DFT results

Task: estimate the DFT-LDA result for Mo3WTe8 (Imm2) (-0.8% uniaxial strain along [100]) (remark: doubtful).
Answer: me* 0.45 m_e

Task: estimate the DFT-LDA result for Na3SeO4F (I4/mcm).
Answer: me* 0.61 m_e

Task: estimate the HSE06 hybrid DFT result for Zn2SiTe4 (I-42m).
Answer: me* 0.58 m_e

Task: estimate the DFT (PBEsol) result for ZnCN2 (R-3m).
Answer: me* 0.69 m_e